DFT results

At the transition-state theory on r²SCAN+rVV10 (no better than guessing on published processes) level, the initial uptake of triethylaluminium after the inhibitor aniline (100 Pa; a layer with a one-molecule gap in each cell wherever it stays) on clean ruthenium (0001) versus OH-terminated amorphous SiO₂ (4.1 OH/nm²) (gas-phase precursor at a pressure of 10 Pa) (remark: this method missed its lab check on sticking probabilities; first steps on ideal surfaces, not a film's selectivity; one patch of a glass that a learned potential made; the slab has a lower form; this approach missed its lab check on selectivity; uptake on Ru(0001) may be too high) shows a log10[uptake rate on Ru(0001) / uptake rate on SiO₂] at 150 °C of 0.0, a log10[uptake rate on Ru(0001) / uptake rate on SiO₂] at 250 °C of 0.0 and a log10[uptake rate on Ru(0001) / uptake rate on SiO₂] at 350 °C of 0.0.